First-principles data

DFT-r2SCAN run on Cu3Au3Ga2 (R32, rhombohedral) finished: n(Ga 4p) per atom summed over filled states = 2.6, band center ε_4p − E_F of occupied Ga states = -4.05 eV
r2SCAN+rVV10 run on Sr4SnSbO (Cmcm, orthorhombic) finished: n(Sn 5s) per atom summed over filled states = 1.7, band center ε_5s − E_F of occupied Sn states = -6.39 eV, n(Sn 5p) per atom summed over filled states = 4.1, band center ε_5p − E_F of occupied Sn states = -0.71 eV, n(Sb 5s) per atom summed over filled states = 1.8, band center ε_5s − E_F of occupied Sb states = -8.31 eV
DFT-r2SCAN run on LaPtZn2 (Cmcm, orthorhombic) finished: n(La 5d) per atom summed over filled states = 2.6, band center ε_5d − E_F of occupied La states = -2.70 eV, n(La 4f) per atom summed over filled states = 0.2, band center ε_4f − E_F of occupied La states = -1.96 eV, n(Pt 5d) per atom summed over filled states = 9.1, band center ε_5d − E_F of occupied Pt states = -3.56 eV
DFT-r2SCAN run on HfTi3CN3 (Pm-3m, cubic) finished: n(N 2p) per atom summed over filled states = 4.2, band center ε_2p − E_F of occupied N states = -5.45 eV
DFT-r2SCAN run on Sc2TiNi4Ge4 (Immm) finished: n(Sc 3d) per atom summed over filled states = 1.9, band center ε_3d − E_F of occupied Sc states = -2.27 eV, n(Ti 3d) per atom summed over filled states = 2.9, band center ε_3d − E_F of occupied Ti states = -1.72 eV, n(Ni 3d) per atom summed over filled states = 8.9, band center ε_3d − E_F of occupied Ni states = -2.12 eV
DFT-r2SCAN run on RbAu(IO3)4 (C2, monoclinic) finished: n(Rb 4p) per atom summed over filled states = 6.0, VBM-referenced center of mass of the occupied Rb 4p partial DOS = -7.93 eV, n(Au 5d) per atom summed over filled states = 8.8, VBM-referenced center of mass of the occupied Au 5d partial DOS = -3.34 eV, n(I 5p) per atom summed over filled states = 2.3, VBM-referenced center of mass of the occupied I 5p partial DOS = -4.81 eV
DFT-r2SCAN run on TaCoZn2 (P4mm, tetragonal) finished: n(Ta 5d) per atom summed over filled states = 4.4, band center ε_5d − E_F of occupied Ta states = -2.32 eV, n(Co 3d) per atom summed over filled states = 7.8, band center ε_3d − E_F of occupied Co states = -2.34 eV, n(Zn 3d) per atom summed over filled states = 10, band center ε_3d − E_F of occupied Zn states = -7.55 eV
DFT-r2SCAN run on Cs2HgF6 (P63mc, hexagonal) finished: n(Cs 5p) per atom summed over filled states = 6.0, VBM-referenced center of mass of the occupied Cs 5p partial DOS = -4.57 eV, n(Hg 5d) per atom summed over filled states = 9.3, VBM-referenced center of mass of the occupied Hg 5d partial DOS = -5.53 eV, n(F 2p) per atom summed over filled states = 5.6, VBM-referenced center of mass of the occupied F 2p partial DOS = -1.67 eV
DFT-r2SCAN run on Lu2Ni2Al (Immm, orthorhombic) finished: n(Lu 5d) per atom summed over filled states = 2.2, band center ε_5d − E_F of occupied Lu states = -2.49 eV, n(Lu 4f) per atom summed over filled states = 14, band center ε_4f − E_F of occupied Lu states = -4.78 eV, n(Ni 3d) per atom summed over filled states = 8.9, band center ε_3d − E_F of occupied Ni states = -2.13 eV
r2SCAN+rVV10 run on TlPb5Cl11 (C2/m, monoclinic) finished: n(Cl 3p) per atom summed over filled states = 5.5, VBM-referenced center of mass of the occupied Cl 3p partial DOS = -1.76 eV
DFT-r2SCAN run on YbZnPb (P63mc, hexagonal) finished: n(Pb 6s) per atom summed over filled states = 1.4, band center ε_6s − E_F of occupied Pb states = -9.42 eV, n(Pb 6p) per atom summed over filled states = 3.3, band center ε_6p − E_F of occupied Pb states = -2.77 eV
r2SCAN+rVV10 run on Hf2I3Br3 (P-62m, hexagonal) finished: n(Hf 5d) per atom summed over filled states = 2.7, VBM-referenced center of mass of the occupied Hf 5d partial DOS = -4.19 eV, n(I 5p) per atom summed over filled states = 5.2, VBM-referenced center of mass of the occupied I 5p partial DOS = -4.43 eV, n(Br 4p) per atom summed over filled states = 5.3, VBM-referenced center of mass of the occupied Br 4p partial DOS = -5.08 eV
r2SCAN+rVV10 run on Ca5Sb2Te2 (Cmce, orthorhombic) finished: n(Te 5p) per atom summed over filled states = 5.4, VBM-referenced center of mass of the occupied Te 5p partial DOS = -3.16 eV
r2SCAN+U run on iron(III) titanate (Cmc21, orthorhombic) finished: n(Fe 3d) per atom summed over filled states = 5.6, VBM-referenced center of mass of the occupied Fe 3d partial DOS = -5.51 eV, n(Ti 3d) per atom summed over filled states = 1.9, VBM-referenced center of mass of the occupied Ti 3d partial DOS = -3.51 eV, n(O 2p) per atom summed over filled states = 5.1, VBM-referenced center of mass of the occupied O 2p partial DOS = -2.82 eV
DFT-r2SCAN run on La2MgPd5 (I4mm, tetragonal) finished: n(La 5d) per atom summed over filled states = 2.1, band center ε_5d − E_F of occupied La states = -3.02 eV, n(La 4f) per atom summed over filled states = 0.2, band center ε_4f − E_F of occupied La states = -2.74 eV, n(Pd 4d) per atom summed over filled states = 9.3, band center ε_4d − E_F of occupied Pd states = -3.29 eV
r2SCAN+U run on SrMoF5 (C2/c) finished: n(Mo 4d) per atom summed over filled states = 3.8, VBM-referenced center of mass of the occupied Mo 4d partial DOS = -2.56 eV, n(F 2p) per atom summed over filled states = 5.7, VBM-referenced center of mass of the occupied F 2p partial DOS = -4.34 eV
DFT-r2SCAN run on UPdGa5 (P4/mmm, tetragonal) finished: n(U 6d) per atom summed over filled states = 3.2, band center ε_6d − E_F of occupied U states = -3.47 eV, n(U 5f) per atom summed over filled states = 3.0, band center ε_5f − E_F of occupied U states = -0.87 eV, n(Pd 4d) per atom summed over filled states = 9.1, band center ε_4d − E_F of occupied Pd states = -4.33 eV
r2SCAN+U run on Cr3V(PO4)6 (P1) finished: n(Cr 3d) per atom summed over filled states = 3.9, VBM-referenced center of mass of the occupied Cr 3d partial DOS = -3.59 eV, n(V 3d) per atom summed over filled states = 2.8, VBM-referenced center of mass of the occupied V 3d partial DOS = -4.70 eV, n(P 3p) per atom summed over filled states = 1.0, VBM-referenced center of mass of the occupied P 3p partial DOS = -5.56 eV
DFT-r2SCAN run on Pd7AgSb2 (I4/mmm, tetragonal) finished: n(Pd 4d) per atom summed over filled states = 9.4, band center ε_4d − E_F of occupied Pd states = -2.82 eV, n(Ag 4d) per atom summed over filled states = 9.8, band center ε_4d − E_F of occupied Ag states = -4.20 eV, n(Sb 5s) per atom summed over filled states = 1.6, band center ε_5s − E_F of occupied Sb states = -10.25 eV
DFT-r2SCAN run on NbFeGe (Pnma, orthorhombic) finished: n(Ge 4p) per atom summed over filled states = 3.1, band center ε_4p − E_F of occupied Ge states = -4.02 eV
DFT-r2SCAN run on MnIrPdAl (I-4m2) finished: n(Mn 3d) per atom summed over filled states = 5.5, band center ε_3d − E_F of occupied Mn states = -3.21 eV, n(Ir 5d) per atom summed over filled states = 8.3, band center ε_5d − E_F of occupied Ir states = -3.11 eV, n(Pd 4d) per atom summed over filled states = 9.3, band center ε_4d − E_F of occupied Pd states = -3.95 eV
DFT-r2SCAN run on Ag4Au2Ga (Cmmm, orthorhombic) finished: n(Ga 4p) per atom summed over filled states = 2.6, band center ε_4p − E_F of occupied Ga states = -3.97 eV
r2SCAN+rVV10 run on MgGaAlTe2Se2 (P1) finished: n(Te 5p) per atom summed over filled states = 4.5, VBM-referenced center of mass of the occupied Te 5p partial DOS = -1.80 eV, n(Se 4p) per atom summed over filled states = 4.7, VBM-referenced center of mass of the occupied Se 4p partial DOS = -2.43 eV
DFT-r2SCAN run on Ca2La2MgTi3O12 (P21/c) finished: n(O 2p) per atom summed over filled states = 5.0, VBM-referenced center of mass of the occupied O 2p partial DOS = -2.19 eV
DFT-r2SCAN run on PtAuSn4 (P4/mmm) finished: n(Sn 5p) per atom summed over filled states = 2.5, band center ε_5p − E_F of occupied Sn states = -3.94 eV
DFT-r2SCAN run on PtAu3Sn6 (P21/c, monoclinic) finished: n(Sn 5p) per atom summed over filled states = 2.5, band center ε_5p − E_F of occupied Sn states = -3.35 eV
DFT-r2SCAN run on Y3ScCSb2 (Immm, orthorhombic) finished: n(Y 4d) per atom summed over filled states = 2.1, n(Sc 3d) per atom summed over filled states = 1.8, band center ε_3d − E_F of occupied Sc states = -2.40 eV, n(C 2p) per atom summed over filled states = 3.4, band center ε_2p − E_F of occupied C states = -2.73 eV, n(Sb 5s) per atom summed over filled states = 1.5
DFT-r2SCAN run on MgPd12Ag3 (P4/mmm, tetragonal) finished: n(Pd 4d) per atom summed over filled states = 9.4, band center ε_4d − E_F of occupied Pd states = -2.35 eV, n(Ag 4d) per atom summed over filled states = 9.8, band center ε_4d − E_F of occupied Ag states = -4.31 eV
r2SCAN+rVV10 run on BaHTe (R3m) finished: n(Ba 5p) per atom summed over filled states = 6.0, VBM-referenced center of mass of the occupied Ba 5p partial DOS = -12.66 eV, n(H 1s) per atom summed over filled states = 1.0, VBM-referenced center of mass of the occupied H 1s partial DOS = -7.59 eV, n(Te 5s) per atom summed over filled states = 1.9, VBM-referenced center of mass of the occupied Te 5s partial DOS = -9.31 eV
DFT-r2SCAN run on Ca2MnPd3Sb4 (P-4m2) finished: n(Mn 3d) per atom summed over filled states = 5.5, band center ε_3d − E_F of occupied Mn states = -3.36 eV, n(Pd 4d) per atom summed over filled states = 9.4, band center ε_4d − E_F of occupied Pd states = -3.28 eV, n(Sb 5s) per atom summed over filled states = 1.7, band center ε_5s − E_F of occupied Sb states = -9.68 eV
DFT-r2SCAN run on CdBeS2 (Pmc21) finished: n(Cd 4d) per atom summed over filled states = 10, VBM-referenced center of mass of the occupied Cd 4d partial DOS = -7.89 eV, n(S 3p) per atom summed over filled states = 4.9, VBM-referenced center of mass of the occupied S 3p partial DOS = -2.60 eV
DFT-r2SCAN run on YZr3Rh4 (R-3m) finished: n(Y 4d) per atom summed over filled states = 2.0, band center ε_4d − E_F of occupied Y states = -2.07 eV, n(Zr 4d) per atom summed over filled states = 2.9, band center ε_4d − E_F of occupied Zr states = -2.87 eV, n(Rh 4d) per atom summed over filled states = 8.3, band center ε_4d − E_F of occupied Rh states = -2.91 eV